First-principles data

r²SCAN gives FeSc₆Te₂ (space group P6̄2m) a largest site-resolved magnetic moment of 2.39 μB, a saturation magnetization of 0.13 T, an absolute DOS spin polarization at E_F of 3 % and an E(lowest non-FM order) − E(FM) of 15 meV per magnetic atom.